DFT results

compound	space group	system	method	remark	result
Y2AlGaO6	R3	-	DFT-PBE	doubtful	hole mass (harmonic mean over directions) 1.854 m_e
ordered MnGa0.6Al0.4	C2/m	no spin	DFT-PBEsol	doubtful: it includes the strain energy of another functional's geometry	energy relative to the ferromagnetic start 379.5 meV per Mn atom